Computed values

* wolframite-type scandium tantalate: DFT-PBE heat of formation -3.20 eV/atom